Calculated properties

Task: estimate the HISS result for F occupying the oxygen site in amorphous 1:1:2 In-Ga-Zn oxide (at an O site with original bond lengths of 1.79 and 1.85 Å (Ga–O) and 1.94 Å (Zn–O), EF at the CBM, relative to ½F₂ and ½O₂) (remark: a learned potential made the glass; not checked against measurements; one site in one model; it settled at another place or with other bonds).
Answer: formation energy of the defect in the +1 charge state -0.16 eV

Q: What does r2SCAN meta-GGA give for a Ge vacancy near the interface of pseudomorphic Si on Si0.75Ge0.25(001) (interface 1, 7.5 Å into the Si₀.₇₅Ge₀.₂₅, site coordinated by 2 Ge and 2 Si, Fermi level at the valence-band maximum of Si₀.₇₅Ge₀.₂₅, relative to Ge) (remark: one site in one model; includes a wider rearrangement of the stack; not checked against measurements)?
A: The formation energy, charge state +2 is 3.62 eV, the formation energy, charge state +1 is 3.43 eV, the formation energy, charge state 0 is 3.40 eV and the formation energy, charge state -1 is 3.70 eV.

Q: What does rev-vdW-DF2 give for SiHN(C(CH₃)(NCH₃))(CH₃) adsorbed on the mixed Co/Si-terminated CoSi₂(110) surface (remark: this method missed its lab check)?
A: The formation energy (gas-phase reference states: CH₄, NH₃, SiH₄, H₂) is 2.41 eV.

Task: estimate the optB88-vdW//rev-vdW-DF2 result for adsorbed CHCCHCHC on Pt(111) (remark: the same calculation in rev-vdW-DF2 missed its lab check).
Answer: formation energy relative to CH₄(g) and H₂(g) 5.45 eV